With r2SCAN, we obtain for a neutral Hf vacancy (6-fold site) in Hf3B2Bi [P63/mmc] (36-atom cell, from the pure elements) an E_f of 8.41 eV. With r2SCAN, we obtain for Ba₄PdP₂ [I4̄2d] a unit-cell parameter a of 9.793 Å and a c-axis lattice parameter of 9.806 Å. With PBEsol, we obtain for Y8SiBi3Te4 [R-3m] a D(E) averaged from about 0.4 eV below to about 0.4 eV above E_F of 0.356 states/eV per atom. Calculations on Ga5PSb4 [Imm2] with PBEsol yield a theoretical E_g of 0.00 eV. Calculations on a neutral vacancy on the Te sublattice (V_Te) in a sheet of InSiTe₃ (vs. pure elements, 30 atoms/cell) with PBEsol yield an E_f of 1.34 eV. With r2SCAN, we obtain for a neutral vacancy on the W sublattice (V_W) (site 3 of 3) in W₇Mo₅ [Cmmm] (calculated in a cell of 24 atoms) an avg. 1NN radial relaxation around the defect (+ outward, − inward) of -0.018 Å and a maximum host-atom displacement Δr_max of 0.038 Å. With HSE06, we obtain for the (110) surface of B₂NP [Pmc2₁] (t_film = 7.5 Å) an E_vac − E_CBM of 3.76 eV. With HSE06, we obtain for Sc-site Hf (Hf_Sc) (site 1 of 3) in MgSc₃Pt₂ [Pmc2₁] (site fraction 1/12) a substitutional energy of 0.32 eV. Calculations on PdCu₅Ag₃ [Imm2] with N12 yield a D(E) averaged from about 0.4 eV below to about 0.4 eV above E_F of 0.270 states/eV per atom and an E_mix (ref. PdCu₈ and PdAg₈, both I4/mmm) of 66.05 meV per atom. With PBEsol, we obtain for the (112̄0) surface of Ti₄C₂GeSn [P6̄m2] (t_film = 6.2 Å) a theoretical E_g of 0.00 eV. Calculations on La-site K (K_La) (next to 1 Bi, 3 Sb and 2 Te) in La₆BiSb₃Te₂ [P1̄] (site fraction 1/18) with r2SCAN+SOC (remark: doubtful: it includes the strain energy of another functional's geometry) yield a substitutional energy of 1.50 eV. With vdW-DF-cx, we obtain for Ti-site Ta (Ta_Ti) in HfTiSe₃Te [P2₁/m] (site fraction 1/4) (remark: doubtful: it includes the strain energy of another functional's geometry) a substitutional energy of 1.29 eV. With PBEsol, we obtain for the (112̄0) surface of CoNi₃Cu₄ [R3m] (t_film = 6.2 Å) a D(E) averaged from about 0.2 eV below to about 0.2 eV above E_F of 1.071 states/eV per atom, an electron spin polarization in an energy window around E_F of -58.13 % and a maximum local spin moment of 1.831 μ_B. Calculations on the (110) surface of PdAuAgCu [P4mm] (8.1 Å film) with r2SCAN yield a mean nearest-neighbour (NN) spacing of 2.624 Å, a slab thickness d between the centres of the outermost atoms of 6.237 Å and a shortest interatomic distance d_min of 2.535 Å. With vdW-DF2, we obtain for the (101) surface of Hf₃Zn₂ [P4/mmm] (t_film = 9.5 Å) (remark: doubtful: it includes the strain energy of another functional's geometry) a surface energy γ of 1.46 J/m2. Calculations on the (110) surface of Rb2TcBr2I4 [C2/m] (12.3 Å film) with HISS yield a theoretical E_g of 0.00 eV.